Simulation summary

According to rev-vdW-DF2, CrS2 (chromium disulfide) [I-42d, #122] has a density of electronic states g(E) within roughly 0.2 eV on either side of the Fermi level of 0.472 states/eV per atom, a spin polarisation of the electronic states near the Fermi level of 78.33 % and a largest on-site spin moment of 2.044 μB.